Calculated properties

Crystal, System, Theory, Remark, Result
melt-quenched amorphous AlHfOx (Al:Hf = 51:49), -, r2SCAN+rVV10, a learned potential made the glass; this method failed its lab check; its conductivities tend to be low, AF thermal conductivity at 100 K 0.371 W/mK; AF thermal conductivity at 150 K 0.550 W/mK; AF thermal conductivity at 200 K 0.695 W/mK; AF thermal conductivity at 250 K 0.806 W/mK; AF thermal conductivity at 400 K 0.996 W/mK; AF thermal conductivity at 500 K 1.06 W/mK
"a-Co–Hf–Al–Cr (72 at.% Co, 15 at.% Hf, 7 at.% Al and 6 at.% Cr)", -, DFT-r2SCAN, a learned potential made the glass, phonon heat capacity Cv(100 K) in the harmonic approximation 0.195 kJ/(kg K); phonon heat capacity Cv(150 K) in the harmonic approximation 0.255 kJ/(kg K); phonon heat capacity Cv(200 K) in the harmonic approximation 0.285 kJ/(kg K); phonon heat capacity Cv(250 K) in the harmonic approximation 0.301 kJ/(kg K); phonon heat capacity Cv(300 K) in the harmonic approximation 0.311 kJ/(kg K); phonon heat capacity Cv(400 K) in the harmonic approximation 0.321 kJ/(kg K)
"melt-quenched amorphous B0.495C0.074N0.432:H (5 at.% H, 2.951 g/cm3)", -, r2SCAN+rVV10, a learned potential made the glass, Born effective charge averaged over B atoms 2.01 e; Born effective charge averaged over C atoms -0.94 e; Born effective charge averaged over H atoms -0.08 e; Born effective charge averaged over N atoms -2.17 e
amorphous AlN, "Hf on Al's site, mean over sites", DFT-HSE06, this method missed its lab check in oxides; a learned potential made the glass; only 1 of 6 sites gave a value, "vertical CTL (0 → -1) vs. VBM 3.99 eV; vertical charge transition level below the CBM, charge 0 to -1 -0.38 eV"